Simulation summary

GaFeV (I4mm, No. 107) by HSE06 hybrid DFT (remark: doubtful: it includes the strain energy of another functional's geometry) → energy of formation 0.22 eV/atom
Pd<sub>3</sub>BaO<sub>4</sub> (Pm-3n, No. 223) by r2SCAN meta-GGA (remark: doubtful) → energy of formation -1.21 eV/atom
Al2Ga2PSb3 (Amm2) by MACE-MPA-0 (machine-learned potential) → energy of formation -0.21 eV/atom
PbGeSi<sub>16</sub>C<sub>2</sub> (Cm, No. 8) by SevenNet-0 (machine-learned potential) → energy of formation 0.25 eV/atom
MoZrSe<sub>4</sub> (Cm, No. 8) by r2SCAN meta-GGA (remark: doubtful: it includes the strain energy of another functional's geometry) → energy of formation -1.01 eV/atom
Sn<sub>3</sub>AgZr<sub>5</sub> (P6<sub>3</sub>/mcm, No. 193) by DFT (PBEsol) → energy of formation -0.58 eV/atom
Ga<sub>4</sub>WMoSb<sub>2</sub>O<sub>16</sub> (Immm, No. 71) by DFT (PBEsol) → energy of formation -1.81 eV/atom
NiRu<sub>5</sub> (R32, No. 155) by r2SCAN meta-GGA → energy of formation 0.07 eV/atom
Al<sub>5</sub>AuPtLa (Imm2, No. 44) by vdW-DF-cx → energy of formation -0.68 eV/atom
AgCu<sub>3</sub>Pt<sub>8</sub> (P-4m2, No. 115) by MACE-MPA-0 (machine-learned potential) → energy of formation 0.17 eV/atom
BiSbSSe<sub>2</sub> (Pm, No. 6) by rVV10 → energy of formation -0.34 eV/atom
Ti<sub>6</sub>NO (P-31c, No. 163) by r2SCAN meta-GGA → energy of formation -1.31 eV/atom